Simulation summary

At the DFT-LDA level, Co2NiTe6 (space group P-31m, No. 162) shows a cell volume per atom of 21.1 A^3/atom. According to r2SCAN meta-GGA, Sn2Te5 (0 1 0) (space group C2/m, No. 12) (6.4 Å film) has a VBM depth below vacuum of 4.47 eV.